trigonal GaBP2 (P3m1), (0001)-plane biaxial strain: -1%; PW91; energy difference ΔE with respect to the unstrained lattice: 2.522 meV atom⁻¹; average of the two in-plane principal stresses (tension taken as positive): -2.458 GPa